- anti-CdI2-type dititanium oxide, +2% strain along the [1-100] axis, no transverse cell relaxation: r2SCAN mean NN distance 2.140 Å, distance from titanium to the closest atom in its first coordination shell 2.140 Å, largest Ti–ligand distance in the first coordination shell 2.171 Å
- La2Al2S (space group R-3m): HSE06 min. optical phonon freq. at Γ (imag. as negative) 101.9 cm^-1
- Nb5MoC3N3 (space group P3m1): PET-OMAD-S (machine-learned potential) enthalpy of formation -0.87 eV/atom
- TiRh2Ge2 (space group I4/mmm), (001) plane strained biaxially by +2%: HSE06 atomic volume 16.1 Å³/atom
- ScPd2Cu (space group P4/mmm): LDA enthalpy of formation -0.76 eV/atom
- YZrPt (space group P4/nmm): PET-OMat-S (machine-learned potential) enthalpy of formation -0.83 eV/atom
- ordered Hf0.5Zr0.5WSi2 (space group Pm): MACE-MPA-0 (machine-learned potential) enthalpy of formation -0.40 eV/atom
- ordered ZrSSe0.5Te0.5 (space group P3m1), +1.5% (0001) biaxial strain, out-of-plane dimension fixed: rVV10 (remark: without LO-TO splitting) ω_max(Γ) 292 cm^-1
- KPbIrH6 (space group P3m1): PET-OMat-S (machine-learned potential) (remark: doubtful: it relaxed to a cell whose proportions differ from the given one's by over 8%; without LO-TO splitting) ω_max(Γ) 2046 cm^-1
- Rb2CaF4 (space group I4/mmm): r2SCAN electron effective mass 0.53 m0
- MgZr2N (space group C2/m): PBEsol lattice parameter a 5.584 Å, lattice parameter b 3.281 Å, lattice parameter c 7.975 Å, density ρ 5.213 g/cm3, mean NN distance 2.468 Å, mean separation ⟨d⟩ between zirconium and its 3 closest neighbors 2.243 Å
- Ga4NP2Bi (space group Pmm2): r2SCAN (remark: doubtful: the cell may not be fully relaxed) min. optical phonon freq. at Γ (imag. as negative) 45.06 cm^-1